Calculated properties

orthorhombic Na₃Pd₄As₄ [Pmmm] | r2SCAN, from the optical spectrum | free-carrier plasma frequency ω_p: 3.56 eV
trigonal beryllium [P-3m1] | r2SCAN | formation energy from the elements: 0.05 eV atom⁻¹
cubic BaPt₂ [Fd-3m] | PBEsol | formation energy from the elements: -0.77 eV atom⁻¹
triclinic PdV₂O₆ [P-1] | r2SCAN | mass per unit volume: 4.90 g/cc | E_hull (compound itself excluded from the hull): 16 meV per atom | cohesion energy: 5.43 eV atom⁻¹
trigonal PbBiAlTe₄ [P-3m1] | r2SCAN+rVV10 | formation energy from the elements: -0.33 eV atom⁻¹
hexagonal Th₃Si₅H [P-62m] | r2SCAN | mass per unit volume: 7.73 g/cc | E_hull (compound itself excluded from the hull): 0 meV per atom | cohesion energy: 5.48 eV atom⁻¹ | electronic DOS g(E_F): 0.59 per eV per atom
cubic RbMgBO₃ [P2₁3] | r2SCAN+rVV10 | formation energy from the elements: -2.66 eV atom⁻¹
perovskite InCrO₃ | r2SCAN+U | V/N: 10.5 Å³/atom
ScZr2Tc [Fm-3m] | r2SCAN | V/N: 19.8 Å³/atom
orthorhombic actinium iodide [Cmcm] | r2SCAN+rVV10 | V/N: 41.2 Å³/atom
hexagonal Zr₅ZnSn₃ [P6₃/mcm] | PBEsol, quasi-harmonic to first order | average linear thermal expansion coefficient from 300 to 1000 K calculated with PBEsol: 9.5 ×10⁻⁶ K⁻¹ | α_L (directional mean, 300 K, PBEsol): 9.0 ×10⁻⁶ K⁻¹ | PBEsol Grüneisen parameter γ at 300 K: 1.63 | PBEsol thermal pressure coefficient at 300 K: 3.16 MPa/K
hexagonal ordered K₀.₅Li₀.₅AlSb [P-6m2] | r2SCAN+rVV10 | electron band mass: 0.35 m_0